Simulation summary

crystal	space group	case	theory	remark	result
tetragonal ordered Hf0.25Ti0.25Zr0.5O2	#121	neutral Zr vacancy (V_Zr), 24-atom cell, chemical potentials of the pure elements	DFT-PBE	doubtful: it relaxed to a cell whose proportions differ from the given one's by over 8%	formation energy 15.91 eV
trigonal hafnium tungsten carbide (HfWC)	#156	(11-20)-oriented surface, 4.6 Å slab	DFT-r2SCAN	-	surface energy 3.06 J/m2
orthorhombic SiCO4	#20	(110)-oriented surface, 9.0 Å slab	DFT-PBE	-	electron affinity 4.25 eV
CrPtTe2	P-3m1	(11-20) surface, 4.2 Å film	WC	doubtful: it includes the strain energy of another functional's geometry	surface energy 0.39 J/m2
triclinic ordered Ga2Al0.5In0.5ScO6	#1	-	DFT-PBEsol	-	density 5.107 g/cm³; mean distance to the nearest neighbour 1.879 Å; lattice constant a 6.325 Å; lattice constant b 6.453 Å; lattice constant c 6.714 Å; mean distance from Al to its 4 nearest neighbours 1.775 Å
tetragonal manganese nickel silicide (Mn2NiSi)	#119	-	PW91	doubtful	net magnetic moment 0.10 μB/atom
orthorhombic scandium indium nitride (Sc2InN3)	#71	(001)-oriented surface, 9.6 Å slab	DFT (LDA)	-	ionization energy 4.15 eV
cubic ordered Mg0.75Zn0.25O	#221	-	DFT-PBE	-	density 4.306 g/cm³; mean distance to the nearest neighbour 2.136 Å; lattice constant a 4.273 Å; mean distance from Mg to its 6 nearest neighbours 2.136 Å; mean distance from Zn to its 6 nearest neighbours 2.136 Å